When Au$_{6}$GeBi$_{2}$(0001) [P-3m1, #164] (5.8 Å slab) is calculated with HSE06 hybrid DFT, the work function is 4.76 eV.

When Co$_{3}$PdNi$_{2}$(11-20) [P3m1, #156] (7.6 Å slab) is calculated with SOGGA, the DOS within ~0.2 eV of E$_{F}$ is 1.202 states/eV per atom, the spin polarization near E$_{F}$ is -75.01 % and the max. atomic spin moment m$_{s}$ is 1.976 μB.

We ran r2SCAN+SOC on a neutral Ca vacancy in Ba2CaAu [P4/mmm] (32-atom cell) and found that its DOS within ~0.4 eV of E$_{F}$ is 1.004 states/eV per atom.

When Cu substituting for Au in WPt6Au [P4/mmm] (1 in 4) is calculated with r2SCAN meta-GGA, the DOS within ~0.4 eV of E$_{F}$ is 0.690 states/eV per atom.

We ran SG4 on TaRu$_{5}$ [P-62m, #189] and found that its DOS within ~0.2 eV of E$_{F}$ is 1.066 states/eV per atom.

When Mn$_{2}$Fe$_{4}$CoNiPd$_{4}$ [Pmm2, #25] is calculated with PET-OMat-S (machine-learned potential), the cell volume per atom is 13.4 Å^3/atom.

We ran DFT-LDA on RuRhCoAl(11-20) [P3m1, #156] (4.1 Å slab) and found that its theoretical electronic band gap is 0.00 eV.

When the point defect $\mathrm{V_{Sc}}$[0] in LaSc$_{2}$NO$_{2}$ [P-3m1, #164] (24-atom supercell, elemental reference states) is calculated with HSE06 hybrid DFT (remark: doubtful: it includes the strain energy of another functional's geometry), the ΔE$_{f}$ is 4.10 eV.

When a neutral Y vacancy in Y2LuAlO6 [R-3] (30-atom cell) is calculated with ωB97X (remark: doubtful: the moment doesn't fit the electron count, so bands are partly filled on this k-mesh), the theoretical maximum gap around the Fermi energy is 3.973 eV, the theoretical E$_{LUMO}$ − E$_{HOMO}$ is 0.000 eV, the total magnetic moment per cell is 2.5 μB and the max. atomic spin moment m$_{s}$ is 0.645 μB.

We ran HSE06 hybrid DFT on the point defect $\mathrm{V_{Sc}}$[0] (site 2 of 3) in Y$_{2}$Sc$_{3}$InN$_{6}$ [C2, #5] (36-atom supercell, elemental reference states) (remark: doubtful: it includes the strain energy of another functional's geometry) and found that its ΔE$_{f}$ is 10.52 eV.

When ZrIn$_{2}$Al(100) [I4/mmm, #139] (6.2 Å slab) is calculated with SCAN+rVV10, the DOS within ~0.2 eV of E$_{F}$ is 0.622 states/eV per atom.

When UPt [Cmcm, #63] is calculated with HSE06 hybrid DFT (remark: doubtful: this method may have relaxed the cell to another structure than the given one), the net magnetization is 0.66 μ_B/atom. Measurements on it find a saturation moment per atom of 0.1 μB (CrB type, approximate, magnetization).

We ran GGA-PBEsol on the point defect $\mathrm{Co_{Zn}}$ in Sr$_{2}$ZnTe$_{2}$F$_{2}$ [P-4m2, #115] (substituted fraction x = 1/4) and found that its total magnetic moment per cell is 3 μB and its max. atomic spin moment m$_{s}$ is 2.044 μB.

When Cs$_{3}$Ag$_{2}$Cl$_{3}$Br$_{2}$ [I4/mmm, #139] is calculated with r2SCAN meta-GGA, the effective mass of electrons is 0.35 mₑ.

We ran r2SCAN meta-GGA on the point defect $\mathrm{V_{F}}$[0] in Ca$_{5}$NbN$_{4}$F$_{2}$ [Amm2, #38] (periodic cell with 36 atoms) and found that its average outward breathing displacement of the defect's nearest neighbours is 0.079 Å and its largest displacement of a host atom is 0.584 Å.

We ran r2SCAN meta-GGA on Sc4Si3GeO14 [R-3m] (remark: doubtful) and found that its effective mass of electrons is 2.63 mₑ.

We ran r2SCAN meta-GGA on MnFe$_{2}$Co [P-6m2, #187] (remark: doubtful) and found that its cell volume per atom is 12.4 Å^3/atom.

We ran r2SCAN+rVV10 on CsBiSSe [R3m, #160] (remark: doubtful) and found that its hole effective mass m$_{h}$* harmonically averaged over directions is 0.758 mₑ.

We ran HSE06 hybrid DFT on a film with its surfaces parallel to the (110) planes of NbWMo (~8 Å slab cut parallel to {10-10} of the hexagonal parent structure, with Al occupying the outermost W sites) and found that its work function is 3.96 eV.

When MgIrP [Pnma, #62] is calculated with r2SCAN+SOC (remark: doubtful: it includes the strain energy of another functional's geometry), the E$_{f}$ is -0.68 eV atom⁻¹.

We ran HSE06 hybrid DFT on Nb substituting for W in WAl5 [P6322] (1 in 6) and found that its ΔE$_{sub}$ is -0.72 eV.

We ran mBEEF on the point defect $\mathrm{Ca_{Pd}}$ in 1T-PdTe$_{2}$ (substituted fraction x = 1/9) and found that its DOS within ~0.4 eV of E$_{F}$ is 0.498 states/eV per atom.

We ran PBEsol+D3(BJ) on Ba$_{2}$Sr$_{2}$SeTe$_{3}$ [Cmmm, #65] and found that its VRH shear modulus G is 22.49 GPa, its Young's modulus E in the Hill approximation is 56.71 GPa, its polycrystalline Poisson's ratio ν (Hill average) is 0.261, its v$_{L}$ (polycrystal) is 3.633 km/s, its polycrystalline transverse sound velocity is 2.067 km/s and its Debye temperature from elastic constants is 207.3 K.

When a neutral Ga-on-Pd antisite in PdGa4Al [I4/mcm] (24-atom cell) is calculated with PBEsol+DMFT, the max. long-lived d moment (PM state) is 0.000 μB and the largest instantaneous d-shell magnetic moment is 0.777 μB.